Computed values

The (010) face of Sn5BiSe6 (#12) (18.6 Å thin film) was studied in r2SCAN+SOC (remark: doubtful: it includes the strain energy of another functional's geometry), where its γ_surf equals 0.25 J/m2. Within DFT (LDA), substitutional Te on the Se site (next to 4 Ca) in BaCa2MgSe4 (#63) (1/16 substitution) (remark: doubtful: it includes the strain energy of another functional's geometry) is found to have a substitution energy of 0.71 eV.